At the PBEsol level, BiSc$_2$InN$_4$ [P4/mmm, no. 123] (biaxially strained by +1% in the (001) plane) shows a volume of 13.1 Å³/atom.
At the PBE level, MnCoAlSi [F$\bar{4}$3m, no. 216] shows a volume of 11.2 Å³/atom.
According to PET-OMat-S (machine-learned potential), MgLiSn [F$\bar{4}$3m, no. 216] has a volume of 21.9 Å³/atom.
At the LDA level, GaAlN$_2$ [Pm, no. 6] shows a volume of 10.6 Å³/atom.
According to PBE+D3(BJ), TaPt$_3$S$_6$Se$_2$ [P2/m, no. 10] (biaxially strained by +2% in the (100) plane) has a volume of 19.2 Å³/atom.
At the vdW-DF-C09 level, orthorhombic TiMo2ReS8 [Imm2] (uniaxially strained by +1% along [100]) shows a volume of 17.5 Å³/atom.
According to MACE-MPA-0 (machine-learned potential), Sr2HfTiO6 [Pmm2] (+1.5% biaxial strain in the (001) plane) has a volume of 13.7 Å³/atom.
At the PBE level, rhombohedral ordered In0.5Ga0.5AlSe3 [R3] (biaxially strained by +1.2% in the (0001) plane) shows a volume of 23.1 Å³/atom.